DFT results

Crystal; Symmetry; System; Functional; Remark; Result
β-silicon nitride; P63/m, no. 176; (0001) face, 4.4 Å thin film; PBE; -; IP 5.84 eV
cadmium selenide; Cmc21, no. 36; neutral Cd self-interstitial (Cd_{i}), Cd-rich chemical potentials, 32 atoms per supercell, biaxial ε∥ = -0.8% in (11-20); r2SCAN; doubtful: it includes the strain energy of another functional's geometry; defect formation enthalpy ΔHf 2.23 eV
Hg1 S2 Zn1; R3m, no. 160; (11-20) face, 8.1 Å thin film; HSE06@PBE; -; IP 6.60 eV
boron phosphide; -; (10-10) thin film, t ≈ 8 Å, outermost B atoms replaced with In; PBE; -; work function Φ 4.20 eV
Hf2 S6 Sn1; P-3m1, no. 164; neutral Sn on the S site (Sn_{S}) (site 3 of 3), 36-atom host supercell, chemical potentials taken from the elemental phases; r2SCAN+D3(BJ); -; defect formation enthalpy ΔHf 4.66 eV
PtPdCo2Ge4; Pm; -; PBE; -; "mass density 9.865 g/cm³; ⟨dNN⟩ 2.398 Å; lattice constant a 5.444 Å; b-axis lattice constant 3.574 Å; cell length c 6.141 Å; interaxial angle β in the conventional cell 90.47 deg"
MnSiO4; Cmmm; Al substituting for Mn, 1 in 6; PBE; -; "lattice constant a 6.158 Å; b-axis lattice constant 6.151 Å; cell length c 2.761 Å; average of the 6 shortest interatomic distances from the doping site 1.892 Å; relative variation of the volume per atom -0.448 %"
S2 Sc2 Se1; I-4m2, no. 119; (100) face, 5.7 Å thin film; r2SCAN; -; IP 5.45 eV
B3 magnesium selenide; -; -; PBE+D3; -; volume per atom 26.5 Å^3/atom
B2 C1 Se1; R3m, no. 160; ultrathin sheet, 2-layer slab; LAK; -; IP 4.00 eV
Al1 Ga1 P2; P-4m2, no. 115; (100) face, 9.7 Å thin film; PBE; -; "⟨dNN⟩ 2.359 Å; film thickness measured between the outermost atomic centers 8.179 Å; shortest nearest-neighbor distance 2.328 Å"
Ge3 Sn1; P3m1, no. 156; (11-20) face, 4.2-Å-thick slab passivated with hydrogen; PET-OMAD-S (machine-learned potential); -; surface energy referenced to the bulk and molecular H2 0.329 J m⁻²
Co1 Fe2 Ni1; Imm2, no. 44; (100) face, 3.7 Å thin film; LDA; -; "DOS near EF (about ±0.2 eV) 1.227 states/eV per atom; spin polarisation near the Fermi level -68.43 %; largest single-site spin moment (m_max) 3.067 μB"
Al3 In1; I4/mmm, no. 139; (100) face, 4.2 Å thin film; PBEsol; -; DOS near EF (about ±0.2 eV) 0.541 states/eV per atom
GeSc2SeTe3; Imm2; (100) surface, 8.7 Å film; HSE06; -; calculated band gap 1.09 eV
Ga1 In1 O6 Sc2; Cm, no. 8; neutral vacancy on the O sublattice (V_{O}) (next to 2 Ga), 30-atom supercell; PBE0+D3(BJ)-ATM; -; "calculated max. energy gap near EF 4.394 eV; calculated electronic gap between occupied and empty levels 4.394 eV"
F1 N1 Sr1 Zn1; P4/nmm, no. 129; (100) face, 5.5 Å thin film; r2SCAN; -; IP 3.50 eV
NbMo3As4; Pm; Ge substituting for As (site 1 of 4), under -1% of biaxial strain in the (001) plane (on the ordered crystal's own axes), 1 in 16; PBEsol; -; "lattice constant a 5.927 Å; b-axis lattice constant 3.344 Å; cell length c 6.503 Å; average of the 8 shortest interatomic distances from the doping site 2.683 Å; relative variation of the volume per atom 0.144 %"
H6 Mg1 Sr2; P-3m1, no. 164; (10-10) face, 18.7 Å thin film; r2SCAN+D4; -; conduction band minimum below the vacuum level 0.78 eV
Al5 As6 In1; Cm, no. 8; (010) face, 12.2 Å thin film; PBE; doubtful: it includes the strain energy of another functional's geometry; surface energy 0.70 J m⁻²
Nb4V2C3N3; C2/m; (100) surface, 13.7 Å film; PBE; -; DOS near EF (about ±0.2 eV) 0.509 states/eV per atom
Sn2SSe; P21/m; -; HSE03; -; calculated smallest valence-to-conduction band gap at the same k-point 1.139 eV
Al1 As1 In4 P4; Cm, no. 8; -; PBEsol; -; "lattice constant a 7.147 Å; b-axis lattice constant 4.127 Å; cell length c 17.04 Å"
I2 Nb1 S1 Se1; -; ultrathin sheet; LDA+SOC; -; calculated band gap 1.29 eV
Bi3 Ga2 In1; I-4m2, no. 119; -; PBE; without LO-TO splitting; highest Γ-point phonon frequency 175 cm^-1
tin monoselenide; -; ultrathin sheet; r2SCAN; -; calculated band gap 1.01 eV
wurtzite cadmium oxide; P63mc, no. 186; (10-10) face, 15.7 Å thin film; r2SCAN; -; conduction band minimum below the vacuum level 5.26 eV
Co2 Fe5 Ni3; P2/m, no. 10; (110) face, 6.4 Å thin film; PBEsol; -; calculated band gap 0.00 eV
Al3 Cu1; Pm-3m, no. 221; -; PBE; -; DOS near EF (about ±0.4 eV) 0.358 states/eV per atom
Ag2ZnSiS4; Pc; -; MACE-MPA-0+D3(BJ) (machine-learned potential); -; volume per atom 20.5 Å^3/atom
A15 Mo3Ga; Pm-3n; neutral Mo vacancy, 32-atom cell; PBE; -; DOS near EF (about ±0.4 eV) 0.590 states/eV per atom
Ge3 Ti5; P63/mcm, no. 193; neutral H at an interstitial site (H_{i}), in the titanium-rich limit, using a cell of 32 atoms; PBEsol; doubtful: it includes the strain energy of another functional's geometry; defect formation enthalpy ΔHf -0.66 eV